{"compound": "MgGa2GeO6", "space_group": "R3", "method": "HSE06", "calculated E_g^dir [eV]": 4.99, "calculated fundamental gap including spin–orbit effects [eV]": 4.82}
{"compound": "aragonite-type samarium borate", "method": "HSE06", "remark": "4f levels left out", "calculated E_g^dir [eV]": 6.47}